crystal  symmetry  method  result
AgTe2Se3  Immm  r2SCAN+rVV10  color coordinate L* 88; CIE a* -1; colour coordinate b* -2; chroma C* 3
perovskite WNaO$_3$  -  HSE  calculated energy band gap 0.00 eV